* B4 ZnO, Mg–vacancy defect pair (Mg<sub>Zn</sub>–V<sub>Zn</sub>), charge -1, spin 1/2, about Cs symmetry, nucleus: Zn with 4 O at 1.93 to 2.00 Å, 2.0 Å from the atom with the most spin, mean of 2 alike: PBEsol on HSE06 geometries C<sub>Q</sub>(⁶⁷Zn) 12.4 MHz, Voronoi spin population of the atom 0.011 electrons